Computed values

Within PBEsol, PbGe3 (P63mc) is found to have a density of 6.552 g/cm³, a mean distance to the nearest neighbour of 2.538 Å, a lattice constant a of 4.208 Å, a lattice constant c of 14.05 Å and a mean distance from the Pb site to its 4 nearest neighbours of 2.675 Å. Within MS2, MoTaCSi (R3m, #160) (under biaxial strain of +0.8% in the (0001) plane) is found to have a density of states within about 0.2 eV of the Fermi level of 0.780 states/eV per atom and a mean Fermi velocity of 3.758 10⁵ m/s. Within r²SCAN, Hg₃Sb (Pmm2, #25) (same cell size and shape as Ag₃Sb) is found to have a density of states within about 0.2 eV of the Fermi level of 0.400 states/eV per atom. Ca₂SrF₆ (I4/mmm, #139) (under biaxial strain of +1% in the (001) plane) was studied in LDA, where its volume equals 13.6 Å³ per atom.